{"compound": "bare Mo(110) against amorphous Si3N4 having 4.3 NH2 and 4.3 NH sites per nm²", "system": "initial uptake of MoCl5 after the inhibitor butanal (100 Pa; a full layer wherever it stays), partial pressure of the precursor: 10 Pa", "method": "transition-state theory on r2SCAN+rVV10 (no better than guessing on published processes)", "remark": "this method missed its lab check on sticking probabilities; first steps on ideal surfaces, not a film's selectivity; one patch of a glass that a learned potential made; the limits are for a further step that takes 1 s or no time; the slab has a lower form; this approach missed its lab check on selectivity; uptake on Mo(110) is rough; uptake on Si3N4 may be too high", "lower limit of log10 of the uptake-rate ratio Mo(110)/Si3N4 at 400 °C": -2.6, "lower limit of log10 of the uptake-rate ratio Mo(110)/Si3N4 at 550 °C": -4.9, "upper limit of the log10 uptake-rate ratio Mo(110)/Si3N4 at 400 °C": -1.4, "upper limit of the log10 uptake-rate ratio Mo(110)/Si3N4 at 550 °C": -1.5}